DFT results

| formula | case | method | remark | result |
|---|---|---|---|---|
| single O atom inserted into amorphous Ti42C17N41 | single supercell, highest TS on the easiest percolation path, d(Ti) = 1.85, 2.02, 2.12 Å, w/o ZPE | r²SCAN | not checked against measurements; an unconverged hop may be higher; for H in metallic glasses such barriers are mostly above the measured ones; a learned potential made the glass | activation energy of permeation (per atom, from triplet O2 gas) -0.63 eV |
| single H atom inserted into amorphous Ti42C17N41 | single cell, highest saddle of the easiest percolating path, neighbours N 1.30, Ti 1.83, Ti 2.10 Å, no ZPE | RPBE on rescaled r²SCAN geometries | not checked against measurements; for H in metallic glasses such barriers are mostly above the measured ones; a learned potential made the glass | activation energy of permeation (per atom, from H2 gas) 1.22 eV; activation energy of diffusion 1.45 eV |